DFT results

| crystal | space group | system | method | remark | surface energy [J/m2] |
|---|---|---|---|---|---|
| (010)-oriented As<sub>2</sub>La surface | #14 | d<sub>slab</sub> = 3.4 Å | PBEsol | - | 0.83 |
| (100)-oriented Ba<sub>2</sub>CuO<sub>3</sub> surface | #71 | d<sub>slab</sub> = 5.6 Å | HSE06 | doubtful: it includes the strain energy of another functional's geometry | 1.34 |
| Pt6Ge3Si | Amm2 | (010) surface, 7.0 Å film | PBEsol | - | 1.33 |
| (110)-oriented AuPSr surface | #198 | d<sub>slab</sub> = 9.3 Å | r²SCAN | - | 0.59 |
| (010)-oriented GaN<sub>6</sub>Sc<sub>5</sub> surface | #12 | d<sub>slab</sub> = 14.1 Å | vdW-DF3-opt2 | doubtful: it includes the strain energy of another functional's geometry | 2.89 |
| Ba5Zn4Ga | P4/mmm | (110) surface, 5.6 Å film | HSE12s | doubtful: it includes the strain energy of another functional's geometry | 0.42 |
| Ni5CuAl4 | P4/mmm | (110) surface, 6.1 Å film | r²SCAN | - | 1.77 |
| Heusler TiPd2Al | Fm-3m | (110) surface, 15.3 Å film | SevenNet-l3i5 (machine-learned potential) | - | 1.30 |
| (100)-oriented Nb<sub>5</sub>Ta<sub>6</sub> surface | #12 | d<sub>slab</sub> = 17.6 Å | HSE06 | doubtful: it includes the strain energy of another functional's geometry | 2.66 |
| (101)-oriented Co<sub>2</sub>SnZr<sub>2</sub> surface | #127 | d<sub>slab</sub> = 11.9 Å | PET-OMat-S (machine-learned potential) | - | 1.56 |
| (110)-oriented AsBa<sub>2</sub> surface | #225 | d<sub>slab</sub> = 16.4 Å | vdW-DF3-opt2 | doubtful: it includes the strain energy of another functional's geometry | 0.53 |
| (100)-oriented Co<sub>3</sub>FeSc<sub>4</sub> surface | #139 | d<sub>slab</sub> = 8.7 Å | PBEsol | - | 2.02 |
| (110)-oriented Fe<sub>3</sub>Mn<sub>2</sub>Ni<sub>3</sub>Pt<sub>2</sub> surface | #99 | d<sub>slab</sub> = 7.3 Å | PBEsol | not the ground state | 2.30 |
| IrRh3 | Pm-3m | (111) surface, 8.8 Å film | optB88-vdW | doubtful: it includes the strain energy of another functional's geometry | 2.36 |
| Zr2VSi2 | P4/mbm | (100) surface, 9.9 Å film | PBEsol | - | 2.62 |
| (100)-oriented BiPd<sub>4</sub>Pt<sub>4</sub> surface | #139 | d<sub>slab</sub> = 12.7 Å | MACE-MPA-0 (machine-learned potential) | - | 1.56 |